Formula	Symmetry	Case	Method	Remark	Dissolution energy of Zn, referenced to bulk Zn [eV]
WC	P-6m2	interstitial Zn	optB86b-vdW on r²SCAN geometries	not checked against measurements	7.40